First-principles data

[r2SCAN+rVV10] SeO2 [P42/mbc]: share of the positive part of the expansion at 300 K that modes with a negative Grüneisen parameter cancel, by r2SCAN = 0.00 %